crystal	case	functional	remark	ideal coercive field from the steepest point of the switching energy profile, forward [MV/cm]	Ec,int from the path's maximum slope, backward direction [MV/cm]
cation-codoped polar orthorhombic ZrO2 containing Lu (3.12% of cation sites) and Ta (3.12% of cation sites)	stress-free, one Zr30LuTaO64 SQS, homogeneous ferroelectric reversal along the tetragonal-mediated path	LDA	the same calculation in r2SCAN+rVV10 missed its lab check; real films switch at far lower fields	11.1	11.3
polar orthorhombic (Pca21) Hf0.5Zr0.5O2 with Zn on 3.12% of the cation sites and compensating vacancies on 1.56% of the O sites	stress-free, one Zr16Hf15ZnO63 SQS, homogeneous ferroelectric reversal, oxygen shifting across the cation planes via the Pbcm phase	PBEsol	the same calculation in r2SCAN+rVV10 missed its lab check; real films switch at far lower fields	15.7	15.7
polar orthorhombic (Pca21) ZrO2 with Y on 12.5% of the cation sites and F on 6.25% of the anion sites	stress-free, one quasi-random Zr28Y4O60F4 cell, uniform polarization reversal with oxygen crossing the cation planes, through Pbcm	LDA	the same calculation in r2SCAN+rVV10 missed its lab check; real films switch at far lower fields	14.8	14.9
polar orthorhombic (Pca21) ZrO2 with Sc on 3.12% of the cation sites and F on 1.56% of the anion sites	stress-free, one Zr31ScO63F SQS, homogeneous ferroelectric reversal, oxygen shifting across the cation planes via the Pbcm phase	PBEsol	the same calculation in r2SCAN+rVV10 missed its lab check; real films switch at far lower fields	14.1	14.1
cation-codoped polar orthorhombic HfO2 containing Ga (12.5% of cation sites) and Nb (12.5% of cation sites)	stress-free, one Hf24Ga4Nb4O64 SQS, homogeneous ferroelectric reversal, oxygen shifting across the cation planes via the Pbcm phase	LDA	the same calculation in r2SCAN+rVV10 missed its lab check; real films switch at far lower fields	14.1	13.3
polar orthorhombic ZrO2 with Si substituting for 6.25% of the cations	ε = -1% (biaxial), (001) film, Zr30Si2O64 SQS supercell, uniform P reversal along the tetragonal-mediated path	PBEsol	the same calculation in r2SCAN+rVV10 missed its lab check; real films switch at far lower fields	7.8	14.4
wurtzite Ga0.75Sc0.25N alloyed with B at 2.08% of the cation sites	0 GPa, one Ga35Sc12BN48 quasirandom supercell, spatially uniform +P to −P switching through P6_3/mmc	r2SCAN+rVV10	this method missed its lab check; real films switch at far lower fields	24.6	24.6
polar orthorhombic (Pca21) Hf0.5Zr0.5O2 with Sc on 6.25% of the cation sites, compensating vacancies on 1.56% of the O sites and uncompensated vacancies on 1.56% of the O sites	stress-free, one quasi-random Hf15Zr15Sc2O62 cell, uniform polarization reversal with the polar and spacer layers swapping roles	PBEsol	the same calculation in r2SCAN+rVV10 missed its lab check; real films switch at far lower fields	11.1	8.5
polar orthorhombic (Pca21) Hf0.5Zr0.5O2 with Ga on 12.5% of the cation sites and Ta on 12.5% of the cation sites	stress-free, one quasi-random Hf12Zr12Ga4Ta4O64 cell, uniform polarization reversal with oxygen crossing the cation planes, through Pbcm	PBEsol	the same calculation in r2SCAN+rVV10 missed its lab check; real films switch at far lower fields	14.1	14.8
cation-deficient wurtzite GaN with 2.08% of cation sites vacant to compensate Ge on 6.25% of cation sites	0 GPa, one Ga44Ge3N48 quasirandom supercell, spatially uniform +P to −P switching through P6_3/mmc	r2SCAN+rVV10	this method missed its lab check; real films switch at far lower fields	38.9	38.8
wurtzite GaN alloyed with Lu at 50% of the cation sites	0 GPa, one Ga24Lu24N48 quasirandom supercell, spatially uniform +P to −P switching through P6_3/mmc	LDA	the same calculation in r2SCAN+rVV10 missed its lab check; real films switch at far lower fields	11.6	11.3
wurtzite AlN with Sc on 8.33% of the cation sites	(0001) film at -1% biaxial strain, one quasi-random Al44Sc4N48 cell, uniform polarization reversal through the layered hexagonal structure	LDA	the same calculation in r2SCAN+rVV10 missed its lab check; real films switch at far lower fields	37.9	38.0
Pca2_1 HfO2:Sc with 6.25% Sc on the cation sublattice and 1.56% compensating plus 3.12% uncompensated V_O on the O sublattice	zero stress, single Hf30Sc2O61 SQS cell, homogeneous polarization switching with polar and spacer layers interchanged	PBEsol	the same calculation in r2SCAN+rVV10 missed its lab check; real films switch at far lower fields	14.9	9.6
polar orthorhombic (Pca21) ZrO2 with Ti on 6.25% of the cation sites	stress-free, one quasi-random Zr30Ti2O64 cell, uniform polarization reversal with oxygen crossing the cation planes, through Pbcm	LDA	the same calculation in r2SCAN+rVV10 missed its lab check; real films switch at far lower fields	13.7	13.7
polar orthorhombic Hf0.5Zr0.5O2 with Ce substituting for 6.25% of the cations	biaxially strained (-3%) (111) film, single Hf15Zr15Ce2O64 SQS, coherent polarization reversal by exchange of the polar and nonpolar spacer layers	r2SCAN+rVV10	this method missed its lab check; real films switch at far lower fields	6.8	7.8
cation-codoped polar orthorhombic HfO2 containing Gd (3.12% of cation sites) and Nb (3.12% of cation sites)	stress-free, one Hf30GdNbO64 SQS, homogeneous ferroelectric reversal, oxygen shifting across the cation planes via the Pbcm phase	PBEsol	the same calculation in r2SCAN+rVV10 missed its lab check; real films switch at far lower fields	19.4	20.3
polar orthorhombic HfO2 with Ti substituting for 6.25% of the cations	(111) thin film, in-plane biaxial strain +2%, one Hf30Ti2O64 quasirandom supercell, homogeneous ferroelectric switching along the Pbcm path in which O²⁻ penetrates the cation planes	LDA	the same calculation in r2SCAN+rVV10 missed its lab check; real films switch at far lower fields	17.5	18.9
wurtzite AlN co-doped with Ca (8.33% of cation sites) and Ge (8.33% of cation sites)	0 GPa, one Al40Ca4Ge4N48 quasirandom supercell, spatially uniform +P to −P switching through P6_3/mmc	r²SCAN	the same calculation in r2SCAN+rVV10 missed its lab check; real films switch at far lower fields	34.5	34.0
polar orthorhombic Hf0.5Zr0.5O2 with Ti substituting for 6.25% of the cations	ε = -1% (biaxial), (001) film, Hf15Zr15Ti2O64 SQS supercell, uniform P reversal along the tetragonal-mediated path	PBEsol	the same calculation in r2SCAN+rVV10 missed its lab check; real films switch at far lower fields	13.4	23.8
polar orthorhombic (Pca21) ZrO2 with Ca on 3.12% of the cation sites and compensating vacancies on 1.56% of the O sites	ε = +1% (biaxial), (001) film, Zr31CaO63 SQS supercell, uniform P reversal along the tetragonal-mediated path	r2SCAN+rVV10	this method missed its lab check; real films switch at far lower fields	7.7	5.6
wurtzite AlN alloyed with B at 4.17% of the cation sites	film orientation (0001), biaxial strain -3%, one Al46B2N48 SQS, switching path: uniform, via layered hexagonal	r²SCAN	the same calculation in r2SCAN+rVV10 missed its lab check; real films switch at far lower fields	54.7	54.7
polar orthorhombic (Pca21) Hf0.5Zr0.5O2 with Mg on 6.25% of the cation sites and compensating vacancies on 3.12% of the O sites	stress-free, one quasi-random Hf15Zr15Mg2O62 cell, uniform polarization reversal with oxygen crossing the cation planes, through Pbcm	r²SCAN	the same calculation in r2SCAN+rVV10 missed its lab check; real films switch at far lower fields	21.2	14.9
polar orthorhombic HfO2 with Ce substituting for 3.12% of the cations	zero stress, single Hf31CeO64 SQS cell, homogeneous polarization switching with polar and spacer layers interchanged	r²SCAN	the same calculation in r2SCAN+rVV10 missed its lab check; another path to the same state is lower; real films switch at far lower fields	16.8	16.8
wurtzite GaN alloyed with Nd at 4.17% of the cation sites	0 GPa, one Ga46Nd2N48 quasirandom supercell, spatially uniform +P to −P switching through P6_3/mmc	r2SCAN+rVV10	this method missed its lab check; real films switch at far lower fields	38.9	38.9
polar orthorhombic (Pca21) HfO2 with Mn on 3.12% of the cation sites and compensating vacancies on 1.56% of the O sites	stress-free, one quasi-random Hf31MnO63 cell, uniform polarization reversal with the polar and spacer layers swapping roles	r2SCAN+rVV10	this method missed its lab check; another path to the same state is lower; real films switch at far lower fields	18.1	16.2
Zn-doped wurtzite Al0.75Sc0.25N with 12.5% cation substitution and compensating N vacancies on 4.17% of N sites	0 GPa, one Al30Sc12Zn6N46 quasirandom supercell, spatially uniform +P to −P switching through P6_3/mmc	r²SCAN	the same calculation in r2SCAN+rVV10 missed its lab check; real films switch at far lower fields	13.8	13.2
polar orthorhombic (Pca21) HfO2 with Mg on 3.12% of the cation sites and compensating vacancies on 1.56% of the O sites	ε = -3% (biaxial), (111) film, Hf31MgO63 SQS supercell, uniform P reversal along the tetragonal-mediated path	r²SCAN	the same calculation in r2SCAN+rVV10 missed its lab check; real films switch at far lower fields	12.4	6.9
polar orthorhombic (Pca21) ZrO2 with Mn on 3.12% of the cation sites and compensating vacancies on 1.56% of the O sites	zero stress, single Zr31MnO63 SQS cell, homogeneous polarization switching with polar and spacer layers interchanged	PBEsol	the same calculation in r2SCAN+rVV10 missed its lab check; real films switch at far lower fields	9.2	7.3
polar orthorhombic (Pca21) ZrO2 with Cd on 3.12% of the cation sites and compensating vacancies on 1.56% of the O sites	stress-free, one Zr31CdO63 SQS, homogeneous ferroelectric reversal, oxygen shifting across the cation planes via the Pbcm phase	r²SCAN	the same calculation in r2SCAN+rVV10 missed its lab check; real films switch at far lower fields	15.2	15.2
anion-doped polar o-ZrO2 with 3.12% of the anion sites occupied by N and 1.56% of the O sites vacant as charge compensation	Zr32O61N2 cell at zero stress, coherent polarization reversal along the Pbcm pathway, O ions moving across the cation planes	r²SCAN	the same calculation in r2SCAN+rVV10 missed its lab check; real films switch at far lower fields	16.0	15.1
polar orthorhombic (Pca21) Hf0.5Zr0.5O2 with Si on 6.25% of the cation sites	(111) film at 0% biaxial strain, one quasi-random Hf15Zr15Si2O64 cell, uniform polarization reversal through the tetragonal structure	r2SCAN+rVV10	this method missed its lab check; the tetragonal structure is distorted; real films switch at far lower fields	27.1	7.7
cation-codoped polar orthorhombic HfO2 containing Sc (3.12% of cation sites) and Ta (3.12% of cation sites)	stress-free, one Hf30ScTaO64 SQS, homogeneous ferroelectric reversal along the tetragonal-mediated path	LDA	the same calculation in r2SCAN+rVV10 missed its lab check; real films switch at far lower fields	18.8	19.0